First-principles data

According to MS1, a sodium atom occupying a silicon lattice site (NaSi) (site 2 of 2) in α-Si₃N₄ (1 out of 24) has a net spin magnetic moment per cell of 3 μB and a maximum atom-resolved spin moment of 0.500 μB.

According to DFT (r2SCAN), the (100) surface of Sr3Ga4 (Immm) (6.4 Å film) has a work function of 2.81 eV.